adsorbed CH₃CH₂OH on Rh(111) was studied in detailed balance with unit sticking on r²SCAN+rVV10//rev-vdW-DF2 (remark: the same calculation in rev-vdW-DF2 missed its lab check on binding energies; the slab's lower magnetic state isn't used), where its log10 of the desorption rate constant in s⁻¹ (200 °C) equals 6.8, its log10 of the desorption rate constant in s⁻¹ (300 °C) equals 8.4 and its log10 of the desorption rate constant in s⁻¹ (400 °C) equals 9.5.

Within detailed balance with unit sticking on r²SCAN+rVV10//rev-vdW-DF2, SiCl₂ on Si-terminated hexagonal MoSi₂(10-11) (remark: the same calculation in rev-vdW-DF2 missed its lab check on binding energies; some starts fell apart, so it may be short-lived) is found to have a log10 of the desorption rate constant in s⁻¹ (200 °C) of -11.2, a log10 of the desorption rate constant in s⁻¹ (300 °C) of -6.3 and a log10 of the desorption rate constant in s⁻¹ (400 °C) of -2.9.

CH3Cl adsorbed on Mo/N-terminated β-Mo2N(001) was studied in detailed balance with unit sticking on rev-vdW-DF2 (remark: this method missed its lab check on binding energies), where its log10 of the desorption rate constant in s⁻¹ (200 °C) equals 7.6, its log10 of the desorption rate constant in s⁻¹ (300 °C) equals 8.9 and its log10 of the desorption rate constant in s⁻¹ (400 °C) equals 9.7.

Cl atom adsorbed on the Co(0001) surface was studied in detailed balance with unit sticking on optB88-vdW//rev-vdW-DF2 (remark: the same calculation in rev-vdW-DF2 missed its lab check on binding energies), where its log10 of the desorption rate constant in s⁻¹ (200 °C) equals -24.8, its log10 of the desorption rate constant in s⁻¹ (300 °C) equals -18.0 and its log10 of the desorption rate constant in s⁻¹ (400 °C) equals -13.2.

Within detailed balance with unit sticking on optB88-vdW//rev-vdW-DF2, CH3I adsorbed on Si-terminated Mo3Si(110) (remark: the same calculation in rev-vdW-DF2 missed its lab check on binding energies) is found to have a log10 of the desorption rate constant in s⁻¹ (200 °C) of 7.6, a log10 of the desorption rate constant in s⁻¹ (300 °C) of 8.9 and a log10 of the desorption rate constant in s⁻¹ (400 °C) of 9.7.

adsorbed CH₃Cl on Ru(0001) was studied in detailed balance with unit sticking on r²SCAN+rVV10//rev-vdW-DF2 (remark: the same calculation in rev-vdW-DF2 missed its lab check on binding energies), where its log10 of the desorption rate constant in s⁻¹ (200 °C) equals 7.2, its log10 of the desorption rate constant in s⁻¹ (300 °C) equals 8.5 and its log10 of the desorption rate constant in s⁻¹ (400 °C) equals 9.4.

Within detailed balance with unit sticking on rev-vdW-DF2, adsorbed H₂O on Mo(111) (remark: this method missed its lab check on binding energies) is found to have a log10 of the desorption rate constant in s⁻¹ (200 °C) of 7.4, a log10 of the desorption rate constant in s⁻¹ (300 °C) of 8.7 and a log10 of the desorption rate constant in s⁻¹ (400 °C) of 9.5.

Within detailed balance with unit sticking on optB88-vdW//rev-vdW-DF2, AlCpI2 adsorbed on Al-terminated γ-TiAl(110) (remark: the same calculation in rev-vdW-DF2 missed its lab check on binding energies; some starts fell apart, so it may be short-lived) is found to have a log10 of the desorption rate constant in s⁻¹ (200 °C) of -2.7, a log10 of the desorption rate constant in s⁻¹ (300 °C) of 0.8 and a log10 of the desorption rate constant in s⁻¹ (400 °C) of 3.2.